First-principles data

At the PBEsol ΔSCF on r²SCAN+rVV10 geometries level, an F atom (bonded to Si of the surface; accepting an H bond from F) of reacted F2 (split into F (on Si) and HF (with H from the slab, with no bond to the surface)) on Si-face 4H-SiC(0001) with 1 ML of H in on-top sites (θ = 1.02 nm⁻²) (remark: other products may be lower) shows a F 1s BE (vs. E_vac of the adsorbate-free surface, one-point calibration to experiment) of 691.33 eV.

According to PBEsol ΔSCF on r²SCAN geometries, an added F atom (bonded to 1 Ti at 2.05 Å and 1 Zr at 2.21 Å with an angle of 154°; 2.1 Å into the monoclinic ZrO2(010) from the electrode's outer plane) at interstitial F (2.1 Å into the monoclinic ZrO2(010) from the electrode's outer plane) in a stack of O-enriched TiN(001)/monoclinic ZrO2(010)/TiN(001) heterostructure (O excess of 5.5 nm⁻²) (remark: atoms' shifts narrowly missed their lab check; one small model of the interface; includes a wider rearrangement of the stack; the oxide's binding energies are probably too high) has a F 1s BE (vs. E_F, calibrated to one measured line) of 684.18 eV.

According to HSE06 ΔSCF, an added F atom (bonded to 1 Ga at 2.04 Å, 1 Zn at 2.19 Å and 1 In at 2.32 Å; 6.3 Å into the amorphous InGaZnO4 from the interface) at an O vacancy with added F (charge +1; 6.3 Å into the amorphous InGaZnO4 from the interface) in a stack of a-Al2O3 on a-InGaZnO4 (remark: atoms' shifts narrowly missed their lab check; one small model of the interface) has a F 1s peak position (binding energy, amorphous InGaZnO4 VBM at zero, calibrated to one experimental peak) of 682.66 eV.

According to HSE06 ΔSCF on r²SCAN+rVV10 geometries, a surface F atom (bonded to Hf, and to Al of the adsorbate; 0.1 Å above the adsorbate-free surface's top heavy atom) beside intact adsorbed AlCl3 on fluorinated monoclinic HfO2(-111) surface (18.3 F/nm²) (θ = 0.76 nm⁻²) (remark: its lab check passed, but had no case like this; the surface is metastable, as it has a lower form; a bond of the surface opens) has a F 1s BE (vs. E_vac of the adsorbate-free surface, one-point calibration to experiment) of 693.58 eV.

According to r²SCAN ΔSCF on r²SCAN+rVV10 geometries, a surface F atom (bonded to Al, and to B of the adsorbate; level with the adsorbate-free surface's top heavy atom) beside intact adsorbed BCl3 on AlN(0001), with three F for every four top Al atoms (coverage 1.00 per nm²) (remark: its lab check passed, but had no case like this; the slab has an unscreened polarization field; the slab's own field lowers the top's lines by roughly 0.55 eV against the substrate's; a bond of the surface opens) has a F 1s BE (vs. E_vac of the adsorbate-free surface, one-point calibration to experiment) of 694.19 eV.

At the r²SCAN ΔSCF on r²SCAN+rVV10 geometries level, an F atom (bonded to Ga of the surface; F-surface Ga 1.78 Å) of reacted SF6 (split into F3S (on N), F (on N) and 2 × F (on Ga)) on bare GaN(10-10) (coverage 1.01 per nm²) (remark: its lab check passed, but had no case like this; other products may be lower) shows a F 1s BE (vs. E_vac of the adsorbate-free surface, one-point calibration to experiment) of 688.63 eV.

According to r²SCAN ΔSCF, an added F atom (bonded to 1 Al at 1.90 Å and 4 Ti at 2.13 to 2.17 Å; 4.1 Å into the electrode from the electrode's outer plane) at interstitial F (4.1 Å into the electrode from the electrode's outer plane) in a stack of m-phase HfO2(001) contacted on both sides by Ti3AlC(001) (remark: atoms' shifts narrowly missed their lab check; one small model of the interface; the stack's own moments are left out) has a F 1s BE (vs. E_F, calibrated to one measured line) of 687.51 eV.

At the PBEsol ΔSCF on r²SCAN+rVV10 geometries level, an F atom (bonded to 3 Pd of the surface; one of 2 alike) of reacted XeF2 (split into Xe (on Pd) and 2 × F (on Pd)) on bare Pd(111) (coverage 0.95 per nm²) (remark: its lab check passed, but had no case like this; other products may be lower) shows a F 1s binding energy (referenced to the Fermi level, calibrated to one measured line) of 682.17 eV.